DFT results

HSE06 gives Sn on Ga's site near the interface of amorphous SiO2 on amorphous InGaZnO4 (model 2) (3.9 Å into the amorphous InGaZnO4 from interface 1) (remark: one site in one model; shallow levels aren't counted) a Fermi-level-independent charge state in the band gap of amorphous InGaZnO4 of 1 e.